Calculated properties

Calculations on the (100) surface of Mg2ScZn (I4/mmm) (4.5 Å film) with HSE06 (remark: doubtful: it includes the strain energy of another functional's geometry) yield a surface energy of 1.03 J/m².
With HSE06, we obtain for monoclinic Sr₂Sc₂O₅(001) surface (No. 12) (11.1 Å film) an electron affinity of 1.61 eV.
With r2SCAN+rVV10, we obtain for tetragonal Ni₇Al(100) surface (No. 139) (7.0 Å film) a work function of 4.89 eV.
Calculations on a Cl-on-O substitution (next to 1 Ge and 2 Ti) in orthorhombic TiGeO₄ (No. 47) (1 in 24) with DD-r2SCANH (remark: doubtful) yield a calculated widest gap near the Fermi level of 2.007 eV.
With PET-OMat-S (machine-learned potential), we obtain for a neutral Te interstitial in trigonal ZrPdTe₄ (No. 164) (24-atom cell, from the pure elements) (remark: doubtful: it includes the strain energy of another functional's geometry) a formation energy of 1.99 eV.
With optB86b-vdW, we obtain for Hf substituting for Zr (8-fold site) in ZrNiCuAl (P-6m2) (1 in 8) (remark: doubtful: it includes the strain energy of another functional's geometry) a substitution energy of 0.05 eV.
With r²SCAN, we obtain for orthorhombic In₂Ga₃AsSb₄ (No. 44) a volume of 30.0 Å³ per atom.
Calculations on tetragonal Y₂Ag₂Sn (No. 127) with MS0 yield a density of states within about 0.2 eV of the Fermi level of 0.548 states/eV per atom.